{"formula": "BaPO3", "sg": "P21/c", "case": "+1.5% uniaxial strain along [100]", "xc": "PBEsol", "cell volume per atom [Å³/atom]": 17.6}
{"formula": "HfSTe", "sg": "P3m1", "xc": "LDA", "cell volume per atom [Å³/atom]": 24.2}